{"compound": "orthorhombic Co6GaAlB6", "space_group": "Cmcm, orthorhombic", "method": "r²SCAN", "B_0 [GPa]": 215}